Calculated properties

With HSE06@PBE, we obtain for a freestanding sheet of ZrMo₂O₈ (zirconium(IV) molybdate) [P3̄m1] (2 layers) an E_vac − E_CBM of 4.96 eV.

With r2SCAN meta-GGA, we obtain for a (101̄0)-oriented slab of ZnO (zinc(II) oxide) (about 14 Å thick, with Cd for the outermost Zn) an E_vac − E_CBM of 4.31 eV.